Calculated properties

According to DFT-r2SCAN, Lu3In2Ga7O18 (space group Cm) has a V/N of 12.3 A^3/atom.